tetragonal ScCoIrB2 (scandium cobalt iridium boride) (space group I-4m2) | r²SCAN | resistivity times mean free path along worst axis 13.7 ×10⁻¹⁶ Ω m²
rhombohedral Sr2AuN (strontium gold nitride) (space group R-3m) | r²SCAN | bulk over shear modulus 1.84 | longitudinal sound speed 3.54 km/s | transverse sound speed 1.99 km/s | mean sound speed 2.21 km/s | Debye temperature 228 K | minimum lattice thermal conductivity 0.50 W/(m K)
orthorhombic intermetallic Rh5Pt4Zn (space group Pmmm) | r²SCAN | absorption of a small sphere in water (400 to 700 nm) 9.2 μm²/μm³ | absorption of a small sphere in water (700 to 1350 nm) 1.7 μm²/μm³
RaCuTe2O7 (space group Ama2) | r2SCAN shifted to the HSE06 gap | onset of direct absorption at 1 per μm 3.73 eV | computed onset above band gap 0.10 eV | onset of direct absorption at 10 per μm 3.77 eV | direct absorption at 589 nm 0.00 per μm | efficiency of an ideal solar cell 0.5 μm thick by direct absorption 0.5 %
La2TaPt4Ge3 (space group P-4m2) | r²SCAN | volume 20 Å³/atom
orthorhombic intermetallic Sr5Mg2In (space group Pbam) | r²SCAN | states at the Fermi level per eV per atom of its element (Sr 4d) 0.75 | states at the Fermi level per eV per atom of its element (In 5s) 0.020 | states at the Fermi level per eV per atom of its element (In 5p) 0.71
cubic Ba2NpTiO6 (barium neptunium titanium oxide) (space group Fm-3m) | r²SCAN | volume 15 Å³/atom
CaTi2O5 (space group Cmcm) | r2SCAN shifted to the HSE06 gap | onset of direct absorption at 1 per μm 4.77 eV | computed onset above band gap 0.08 eV | onset of direct absorption at 10 per μm 5.93 eV | direct absorption at 589 nm 0.00 per μm | efficiency of an ideal solar cell 0.5 μm thick by direct absorption 0.0 %
tetragonal intermetallic TiMn12 (space group P-4m2) | r²SCAN | magnetic moment 0.1 μB/atom
monoclinic intermetallic Ag6ZnGa2 (space group C2/m) | r²SCAN | mean interband ε2 from 800 to 2500 nm 50
monoclinic SrHI2 (space group C2/m) | r2SCAN+rVV10 | quadrupole coupling size (H) 0.212 MHz | highest NQR line (H) 0.162 MHz
monoclinic BaRh2As2 (barium rhodium arsenide) (space group C2/c) | r²SCAN | colour CIELAB (L*) 73 | colour CIELAB (a*) 1 | colour CIELAB (b*) 5 | colour CIELAB (C*) 5